{"compound": "Ag₂AuIn₄", "space_group": "C2/m", "method": "SevenNet-l3i5 (machine-learned potential)", "remark": "doubtful: it relaxed to a cell whose proportions differ from the given one's by over 8%", "modulus of rigidity (Hill average) [GPa]": 9.01, "E_VRH [GPa]": 25.53, "Poisson's ratio (Hill)": 0.416, "longitudinal sound velocity v_l (polycrystalline) [km/s]": 2.719, "transverse sound velocity v_t of the polycrystalline aggregate [km/s]": 1.030, "Debye temperature derived from elastic moduli [K]": 120.0}